DFT results

According to GGA-PBEsol, Ga2AlB2N5 [Imm2] (strained +1.8% in shear between [010] and [001]) (remark: doubtful: two programs disagree under PBEsol) has an electron effective mass of 0.46 m_e.